Simulation summary

Mo5Si3(101) (I4/mcm)/SbI3(10-11) (R-3) Schottky contact by r²SCAN+rVV10 with HSE06 band edges (remark: this method failed a lab check: a barrier's change between two metals on one substrate) => n-type Schottky barrier 0.496 eV, p-type Schottky barrier 1.69 eV
GaN/a-Al0.7In0.3O1.5 interface by r²SCAN with hybrid band edges (remark: a learned potential made the glass; this method failed a lab check: barrier for electrons) => conduction band offset (insulator minus the semiconductor) 0.450 eV